{"compound": "monoclinic rubidium thallium indium chloride RbTlIn₂Cl₄", "space_group": "P2/m, no. 10", "method": "r2SCAN meta-GGA", "computed Eg^dir [eV]": 2.461}
{"compound": "cubic perovskite CsHgF3", "space_group": "Pm-3m", "system": "-2.4% biaxial strain in the (111) plane", "method": "r2SCAN meta-GGA", "computed Eg^dir [eV]": 3.357}
{"compound": "rhombohedral B₂AsSb", "space_group": "R3m, no. 160", "system": "uniaxially strained by +3% along [11̄00]", "method": "GW (G₀W₀@HSE06)", "computed Eg^dir [eV]": 1.903}
{"compound": "monoclinic yttrium pentaphosphide (YP₅)", "space_group": "P2₁/m, no. 11", "system": "uniaxially strained by +1.6% along [010]", "method": "HSE06 hybrid DFT", "computed Eg^dir [eV]": 1.336, "strain energy [meV/atom]": 2.616, "applied uniaxial stress (σ > 0 for tension) [GPa]": 2.590}
{"compound": "Si4C3Ge", "space_group": "I-42m", "system": "+0.5% uniaxial strain along [110]", "method": "HSE06 hybrid DFT", "computed Eg^dir [eV]": 0.782, "strain energy [meV/atom]": 0.331, "applied uniaxial stress (σ > 0 for tension) [GPa]": 1.729}
{"compound": "hexagonal LaTeF", "space_group": "P6₃/mmc, no. 194", "method": "HSE06 hybrid DFT", "computed Eg^dir [eV]": 1.659}
{"compound": "rhombohedral cesium hexafluoroaurate (CsAuF₆)", "space_group": "R3̄, no. 148", "system": "(101̄0) in-plane biaxial strain of -3%", "method": "SOGGA11-X", "computed Eg^dir [eV]": 7.067}
{"compound": "Pd2Cl5F3", "space_group": "Cm", "system": "-3.6% biaxial strain in the (001) plane, other dimensions held", "method": "HSE06 hybrid DFT", "remark": "doubtful", "computed Eg^dir [eV]": 1.219}
{"compound": "orthorhombic calcium carbonate (CaCO₃)", "space_group": "Imm2, no. 44", "method": "r2SCAN+D3(BJ)", "computed Eg^dir [eV]": 5.752}
{"compound": "wolframite-type scandium tantalate", "space_group": "P2/c, no. 13", "system": "uniaxially strained by -2% along [010]", "method": "GW (G₀W₀@HSE06)", "computed Eg^dir [eV]": 6.483}
{"compound": "trirutile-type MgBi₂O₆", "system": "under biaxial strain of +1% in the (001) plane, other dimensions fixed", "method": "HSE06 hybrid DFT", "computed Eg^dir [eV]": 1.108, "strain energy [meV/atom]": 2.286, "⟨σ∥⟩ (tension positive) [GPa]": 2.853, "experimental value": "unstrained MgBi2O6 (trirutile, P42/mnm): band gap 1.61 eV"}
{"compound": "monoclinic magnesium zinc selenide MgZn₃Se₄", "space_group": "Pm, no. 6", "system": "lattice parameters set to MgZn₃S₄ values", "method": "r2SCAN meta-GGA", "computed Eg^dir [eV]": 2.758}
{"compound": "rock-salt cadmium oxide", "system": "(001) in-plane biaxial strain of +0.8%", "method": "LAK", "computed Eg^dir [eV]": 1.263, "experimental value": "unstrained CdO (Fm-3m): smallest direct gap 2.28 eV"}
{"compound": "rhombohedral indium aluminum phosphide In₆AlP₇", "space_group": "R3m, no. 160", "method": "B3LYP+SOC", "computed Eg^dir [eV]": 1.794}
{"compound": "TiPtS4", "space_group": "P-3m1", "method": "r2SCAN+D3(BJ)-ATM", "computed Eg^dir [eV]": 0.605}
{"compound": "Sr2PtSe", "space_group": "P4/mmm", "method": "DFT-LDA", "computed Eg^dir [eV]": 1.105}
{"compound": "trigonal InGa₃Te₂S₂", "space_group": "P3m1, no. 156", "method": "HSE12s", "computed Eg^dir [eV]": 0.653}
{"compound": "MgHfSiO5", "space_group": "Cc", "system": "at 4 GPa", "method": "optB88-vdW", "computed Eg^dir [eV]": 4.646}
{"compound": "trigonal intermetallic SrMg₅Bi₄", "space_group": "P3̄m1, no. 164", "method": "r2SCAN0", "computed Eg^dir [eV]": 1.568}
{"compound": "rhombohedral Mg₂STe", "space_group": "R3m, no. 160", "system": "+4.5% shear deformation between [11̄00] and [0001]", "method": "HISS+SOC", "computed Eg^dir [eV]": 2.368}
{"compound": "delafossite silver gallium oxide", "space_group": "R3̄m, no. 166", "system": "external pressure of 5 GPa", "method": "HSE06 hybrid DFT", "computed Eg^dir [eV]": 3.620, "experimental value": "AgGaO2 (β, cristobalite structure, Pna21) at ambient pressure: band gap 2.18 eV"}
{"compound": "KSrBiI6", "space_group": "P312", "method": "HSE06 hybrid DFT", "computed Eg^dir [eV]": 3.738}
{"compound": "rhombohedral sodium indium bismuth chloride Na₂InBiCl₆", "space_group": "R3, no. 146", "method": "MN15-L", "computed Eg^dir [eV]": 3.419}
{"compound": "hexagonal SiGe", "space_group": "P6₃mc, no. 186", "method": "HSE06 hybrid DFT", "computed Eg^dir [eV]": 1.311}
{"compound": "trigonal potassium sodium tin fluoride KNaSnF₆", "space_group": "P312, no. 149", "method": "DD-PBE0", "computed Eg^dir [eV]": 12.46}
{"compound": "monoclinic cesium potassium gold phosphide CsKAuP", "space_group": "P2₁/m, no. 11", "system": "external pressure of 2 GPa", "method": "RS-DDH", "computed Eg^dir [eV]": 1.569}
{"compound": "monoclinic Hg₃Zn₃Se₄Te₂", "space_group": "Cm, no. 8", "system": "external pressure of 0.5 GPa", "method": "HSE06 hybrid DFT", "computed Eg^dir [eV]": 0.798}
{"compound": "Li2AgAsS4", "space_group": "I-42m", "system": "+3% biaxial strain in the (100) plane", "method": "DFT (PBEsol)", "computed Eg^dir [eV]": 1.443}
{"compound": "trigonal BiTeF", "space_group": "P3m1, no. 156", "system": "uniaxially strained by +1.6% along [112̄0]", "method": "r2SCAN0", "computed Eg^dir [eV]": 2.414}
{"compound": "Ag2SiS3", "space_group": "Cc", "system": "at 8 GPa", "method": "r2SCANh", "computed Eg^dir [eV]": 3.030}
{"compound": "Be5Se2Te3", "space_group": "I-4m2", "method": "sX-LDA", "computed Eg^dir [eV]": 2.277, "directional harmonic mean hole mass ⟨1/mh*⟩⁻¹ [m₀]": 0.330}
{"compound": "tetragonal GeSi₃", "space_group": "P4̄m2, no. 115", "method": "PBEsol+SOC", "computed Eg^dir [eV]": 0.486}